First-principles data

Q: What does r2SCAN+U+rVV10 give for Mn2Ge3O8 [C2/m, #12]?
A: The crystallographic density Dx is 5.47 g/cm3 and the energy above the convex hull of competing phases is 11 meV per atom.

Task: estimate the r2SCAN result for Gd3AlC [Pm-3m, #221].
Answer: crystallographic density Dx 7.02 g/cm3, energy above the convex hull of competing phases -4 meV per atom, atomization energy per atom 5.05 eV/atom and N(EF) 0.08 per eV per atom